Simulation summary

## methylated amorphous SiO2 (a model of SiOCH), with 2.8 Si-CH3 and 1.4 OH per nm², carrying the product of O-H* + Ru(dmpd)2 → O-Ru(dmpd)* + Hdmpd, reaction Ru(dmpd)* + H2 → RuH* + Hdmpd, 1.45 nm² cell, gas at 10 Pa
transition-state theory on HSE06-D3(BJ)//r²SCAN+rVV10 results
remark: not checked against measurements; one patch of a glass that a learned potential made; the precursor's own reaction is doubtful; the slab may have a lower form
Arrhenius activation energy for desorption of the gaseous product at 250 °C: 3.12 eV
log10 k_des (k_des in s⁻¹) for the gaseous product at 250 °C: -9.1